Simulation summary

crystal & symmetry & system & theory & remark & result \\
\hline
SnGeSi & P3m1 & - & DFT-PBEsol & - & electronic DOS in a window of about ±0.2 eV centered on the Fermi energy 0.054 states/eV per atom \\
(010)-oriented WMo surface & Cmmm, no. 65 & 6.7 Å thick layer & DFT-PBEsol & - & electronic DOS in a window of about ±0.2 eV centered on the Fermi energy 0.901 states/eV per atom \\
CoZn & P-6m2, no. 187 & - & DFT (LDA) & - & electronic DOS in a window of about ±0.2 eV centered on the Fermi energy 1.088 states/eV per atom; Fermi velocity averaged over the Fermi surface 2.689 10⁵ m/s; spin polarization ratio near the Fermi energy -65.75 %; maximum atom-resolved spin moment 1.367 μB \\
Cu & Fm-3m & - & DFT (LDA) & - & electronic DOS in a window of about ±0.2 eV centered on the Fermi energy 0.286 states/eV per atom; Fermi velocity averaged over the Fermi surface 11.22 10⁵ m/s \\
Co & - & (001)-oriented slab, thickness ~14 Å, Fe replacing the outermost Co atoms & LDA (VWN) & - & electronic DOS in a window of about ±0.2 eV centered on the Fermi energy 1.229 states/eV per atom; spin polarization ratio near the Fermi energy -65.05 %; maximum atom-resolved spin moment 2.626 μB \\
Ni & - & (001) film, about 9 Å thick & DFT-PBE & - & electronic DOS in a window of about ±0.2 eV centered on the Fermi energy 1.657 states/eV per atom; spin polarization ratio near the Fermi energy -80.72 %; maximum atom-resolved spin moment 0.782 μB \\
EuIn2Bi2 & P-3m1 & (10-10) surface, 4.6 Å film & DFT-PBEsol & doubtful & electronic DOS in a window of about ±0.2 eV centered on the Fermi energy 0.578 states/eV per atom; spin polarization ratio near the Fermi energy 66.00 % \\
FeSb2 & - & (010) film, about 13 Å thick & DFT-r2SCAN & doubtful & electronic DOS in a window of about ±0.2 eV centered on the Fermi energy 0.312 states/eV per atom \\
PtNiAl2 & P4/mmm, no. 123 & - & DFT-PBEsol & - & electronic DOS in a window of about ±0.2 eV centered on the Fermi energy 0.381 states/eV per atom; Fermi velocity averaged over the Fermi surface 7.584 10⁵ m/s \\
TaNb2N3 & Cm, no. 8 & - & DFT-PBEsol & doubtful & electronic DOS in a window of about ±0.2 eV centered on the Fermi energy 0.089 states/eV per atom \\
Sr2LaTaAs4 & C2/m & (100) surface, 21.4 Å film & vdW-DF2 & doubtful & electronic DOS in a window of about ±0.2 eV centered on the Fermi energy 0.264 states/eV per atom \\
PtSeTe & P3m1 & sheet, 4 layers & DFT (LDA) & - & electronic DOS in a window of about ±0.2 eV centered on the Fermi energy 0.322 states/eV per atom \\
(100)-oriented PtNiSi2 surface & Pmn2_1, no. 31 & 7.0 Å thick layer & DFT-r2SCAN & - & electronic DOS in a window of about ±0.2 eV centered on the Fermi energy 0.401 states/eV per atom \\
Heusler MnCo2Sb & Fm-3m & (110) surface, 8.4 Å film & r²SCAN+rVV10 & - & electronic DOS in a window of about ±0.2 eV centered on the Fermi energy 0.493 states/eV per atom; spin polarization ratio near the Fermi energy -0.76 %; maximum atom-resolved spin moment 3.866 μB \\
PtNiGe2 & Pmn2_1, no. 31 & - & optB86b-vdW & - & electronic DOS in a window of about ±0.2 eV centered on the Fermi energy 0.300 states/eV per atom \\
(001)-oriented Nb2CN surface & Pmmn, no. 59 & 6.3 Å thick layer & DFT-PBEsol & - & electronic DOS in a window of about ±0.2 eV centered on the Fermi energy 0.571 states/eV per atom \\
Fe2SSe & P4mm, no. 99 & two-dimensional structure, 3L & DFT-PBE & doubtful & electronic DOS in a window of about ±0.2 eV centered on the Fermi energy 0.632 states/eV per atom \\
(0001)-oriented In surface & P6_3/mmc, no. 194 & 8.3 Å thick layer & PBEsol+D3(BJ) & - & electronic DOS in a window of about ±0.2 eV centered on the Fermi energy 0.470 states/eV per atom \\
tetragonal Pt2Si & - & - & DFT-PBE & - & electronic DOS in a window of about ±0.2 eV centered on the Fermi energy 0.255 states/eV per atom; Fermi velocity averaged over the Fermi surface 10.40 10⁵ m/s \\
(10-10)-oriented TaNbC2 surface & P-3m1, no. 164 & 16.2 Å thick layer & DFT (LDA) & doubtful & electronic DOS in a window of about ±0.2 eV centered on the Fermi energy 0.451 states/eV per atom \\
RhAl3 & P-6m2 & - & DFT-PBE & - & electronic DOS in a window of about ±0.2 eV centered on the Fermi energy 0.485 states/eV per atom \\
ZrSeTe & P-3m1, no. 164 & - & LDA (VWN) & - & electronic DOS in a window of about ±0.2 eV centered on the Fermi energy 0.270 states/eV per atom \\
TaNbS2Se2 & C2/m, no. 12 & two-dimensional structure, 1L & DFT-PBE & - & electronic DOS in a window of about ±0.2 eV centered on the Fermi energy 0.532 states/eV per atom \\
MgScPtSi & P63mc & (10-10) surface, 7.5 Å film & DFT (LDA) & - & electronic DOS in a window of about ±0.2 eV centered on the Fermi energy 0.446 states/eV per atom \\